DFT results

HfNi₂Si₂Ti(112̄0) surface (space group R3m), d_slab = 6.0 Å by HSE (remark: doubtful: it includes the strain energy of another functional's geometry) -> surface formation energy 2.58 J/m^2
BiSe₂Ti (space group P6̄m2) by HSE -> computed band-gap energy 0.00 eV
MgNi₃(101̄0) surface (space group P6₃/mmc), d_slab = 8.9 Å by r²SCAN -> surface formation energy 1.56 J/m^2
α-CaAlF5 (space group C2/c) by HSE -> computed band-gap energy 9.53 eV
Mo₅N₄Ti₂V (space group Pmm2), neutral Ti on the Mo site (Ti_Mo) (site 1 of 5), supercell of 24 atoms by HSE -> density of states within about 0.4 eV of the Fermi energy 0.383 states/eV per atom
La2Yb2Se5S (space group Cm) by r²SCAN -> density ρ 6.626 g/cm3, average distance from each atom to its closest neighbor 2.801 angstrom, lattice parameter a 13.04 angstrom, length of lattice vector b 4.034 angstrom, length of lattice vector c 10.01 angstrom, angle β between the conventional lattice vectors a and c 90.04 °
Cr₄FeMgO₈ (space group Imm2), neutral Fe on the Cr site (FeCr) (site 2 of 2), supercell of 28 atoms by rMS-RPBEl -> density of states within about 0.4 eV of the Fermi energy 0.157 states/eV per atom, spin polarisation of the electronic states near the Fermi level -35.31 %, net spin magnetization integrated over the cell 6.936 Bohr magnetons, largest single-site spin moment (m_max) 3.786 Bohr magnetons
Mg2Rh (space group P-62m), (10-10) surface, 6.5 Å film by GGA-PBEsol -> surface formation energy 1.37 J/m^2
BaBrCl (space group Pnma), neutral Ba-site vacancy (VBa), 24-atom host supercell, chemical potentials taken from the elemental phases by SevenNet-l3i5 (machine-learned potential) -> formation enthalpy 7.42 eV
Au₆GaZn₈(101̄1) surface (space group R3̄), d_slab = 11.9 Å by GAM (remark: doubtful: the cells may differ in a second way, such as a distortion that only some of them made, so their differences needn't come from the stated change) -> work function Φ 4.37 eV
CaCdI₄ (space group C2/m), sheet, 2-layer stack by HSEsol -> computed band-gap energy 3.40 eV
omega-tungsten diboride, W-site Au (AuW), doped with 25% gold by r²SCAN -> density of states within about 0.4 eV of the Fermi energy 0.256 states/eV per atom
Pd2SnTe3Se3 (space group Cm), neutral H interstitial, 27-atom cell, from the pure elements by PET-OMAD-S (machine-learned potential) -> formation enthalpy 0.30 eV
AlCu₃Ti₂(0 1 0) surface (space group Cmmm), d_slab = 12.7 Å by AM05 -> density of states within about 0.2 eV of the Fermi energy 0.916 states/eV per atom, spin polarisation of the electronic states near the Fermi level 5.10 %, largest single-site spin moment (m_max) 0.536 Bohr magnetons
Pt₅RhTa₆ (space group Immm) by PET-OMat-S (machine-learned potential) -> volume 16.3 Å^3/atom
IrTi₄Zr (space group C2/m), Ti-site Hf (HfTi) (13-fold site), 1/24 substitution by DFT-LDA (remark: doubtful: it includes the strain energy of another functional's geometry) -> substitutional energy 0.33 eV